Simulation summary

[rev-vdW-DF2] SbBN2 in #187: volume = 15.7 Å³ per atom
[AM05] KBaF3 in #221 (remark: doubtful): directional harmonic mean hole mass ⟨1/m_h*⟩⁻¹ = 1.797 m₀